Computed values

AuBaO2 in C2/m by PBEsol+D3(BJ) -> calculated minimum direct band gap 1.375 eV
PbSn2Ge2STe4 in P1 by DFT-r2SCAN -> atomic volume 31.0 Å3/atom
Co6Ir5NiW4 in Cmc2_1, far configuration by DFT-PBEsol -> DOS within ~0.4 eV of EF 0.767 states/eV per atom, spin polarization ratio near the Fermi energy -2.98 %, net spin magnetization integrated over the cell 5.21 μB, maximum atom-resolved spin moment 0.641 μB, E(pair) − E(isolated defects) 0.006 eV
In3GaAl4As8 in Pm, neutral In-on-Al antisite (site 2 of 4), 32-atom cell, from the pure elements by GAM (remark: doubtful: it includes the strain energy of another functional's geometry) -> defect formation energy -0.21 eV
Ga6Y2La in P-31m by DFT (LDA) -> DOS within ~0.4 eV of EF 0.470 states/eV per atom
LaNiGeN in P4/nmm, neutral La vacancy, 32-atom cell by HSEsol -> DOS within ~0.4 eV of EF 0.294 states/eV per atom
ordered Sn0.375Si0.125Ge0.5 in Cm, neutral V_Ge defect (site 1 of 8), 48-atom supercell by HISS (remark: doubtful: a label or description may not fit the structure that was computed) -> DOS within ~0.4 eV of EF 0.119 states/eV per atom
Zn2CdHgTeSe3 in Cm by DFT-PBEsol (remark: doubtful: the gap is so narrow that the bands may be inverted) -> direction-averaged hole mass mh (harmonic mean) 0.083 m_0
SrZrSb2O8 in Cmmm by r2SCAN+rVV10 -> E_f -2.36 eV/atom
LaAuSi in P-6m2, Sr substituting for La, 1 in 8 by vdW-DF-cx -> DOS within ~0.4 eV of EF 0.656 states/eV per atom
Cu2Co3 in Cm by optB88-vdW -> DOS within ~0.4 eV of EF 1.078 states/eV per atom, spin polarization ratio near the Fermi energy -64.09 %, maximum atom-resolved spin moment 1.566 μB
ordered HfSe1.5Te0.5 in C2/m, neutral V_Se defect (site 1 of 3), 24-atom supercell by OFR2 -> DOS within ~0.4 eV of EF 0.344 states/eV per atom